First-principles data

We ran rev-vdW-DF2 on BHN(C(CH3)(NCH3))(CH3)* → Me-amd* + BH* on the Ru(10-15) surface (Me-amd: N,N'-dimethylacetamidinate) (remark: the barrier may be far too high, as the path may not begin at the reactant's lowest pose) and found that its transition-state B–N bond length for the bond being broken is 2.14 Å, its ν‡ (magnitude of the imaginary frequency, fixed slab) is 233 cm^-1, its q_Bader(ads) at the TS is -0.37 e and its zero-point energy correction to the forward activation energy is -0.04 eV.
We ran rev-vdW-DF2 on the reaction BH2N(CH3)2* → N(CH3)2* + BH2* on Mo(321) and found that its transition-state B–N bond length for the bond being broken is 2.25 Å, its ν‡ (magnitude of the imaginary frequency, fixed slab) is 307 cm^-1, its q_Bader(ads) at the TS is -0.84 e and its zero-point energy correction to the forward activation energy is -0.11 eV.
When the cleavage of adsorbed BN(C(CH3)(NCH3))(CH3) into surface-bound N,N'-dimethylacetamidinate and B* on the (111) face of nickel (Me-amd: N,N'-dimethylacetamidinate) is calculated with rev-vdW-DF2, the transition-state B–N bond length for the bond being broken is 2.42 Å, the ν‡ (magnitude of the imaginary frequency, fixed slab) is 154 cm^-1, the q_Bader(ads) at the TS is -0.21 e and the zero-point energy correction to the forward activation energy is -0.06 eV.
When the dissociation of adsorbed BN into adsorbed B and N on Al/Rh-terminated RhAl(110) is calculated with rev-vdW-DF2, the transition-state B–N bond length for the bond being broken is 2.21 Å, the ν‡ (magnitude of the imaginary frequency, fixed slab) is 301 cm^-1, the q_Bader(ads) at the TS is -1.52 e and the zero-point energy correction to the forward activation energy is -0.06 eV.
We ran rev-vdW-DF2 on the BH2N(CH3)2* fragmentation step giving N(CH3)2* + BH2* on an W(110) slab (remark: the barrier may be too low, as DFT didn't follow the whole path) and found that its transition-state B–N bond length for the bond being broken is 2.38 Å, its ν‡ (magnitude of the imaginary frequency, fixed slab) is 236 cm^-1, its q_Bader(ads) at the TS is -0.93 e and its zero-point energy correction to the forward activation energy is -0.13 eV.
When BH2N(C(CH3)(NCH3))(CH3)* → Me-amd* + BH2* on the Cu(111) surface (Me-amd: N,N'-dimethylacetamidinate) is calculated with rev-vdW-DF2, the transition-state B–N bond length for the bond being broken is 2.72 Å, the ν‡ (magnitude of the imaginary frequency, fixed slab) is 143 cm^-1, the q_Bader(ads) at the TS is -0.60 e and the zero-point energy correction to the forward activation energy is -0.10 eV.
When the cleavage of adsorbed BN(C(CH3)(NCH3))(CH3) into surface-bound N,N'-dimethylacetamidinate and B* on the (111) face of iridium (Me-amd: N,N'-dimethylacetamidinate) is calculated with rev-vdW-DF2, the transition-state B–N bond length for the bond being broken is 2.70 Å, the ν‡ (magnitude of the imaginary frequency, fixed slab) is 58 cm^-1, the q_Bader(ads) at the TS is 0.25 e and the zero-point energy correction to the forward activation energy is -0.05 eV.